Computed values

- monoclinic ZrO2(-111) hydroxylated to 4.5 bridged OH groups/nm², surface Zr atom (bonded to 6 O, and to C of the adsorbate; 1.6 Å below the adsorbate-free surface's top heavy atom) beside intact adsorbed hexafluorobutadiene, surface concentration Γ = 0.75 nm⁻²: r2SCAN ΔSCF on r2SCAN+rVV10 geometries (remark: its lab check passed, but had no case like this; its calibration, in a metal, may not carry over; less sure for a transition metal in a compound) core-level Zr 3d5/2 binding energy (from the vacuum level of the adsorbate-free surface, calibrated to one measured line) 185.64 eV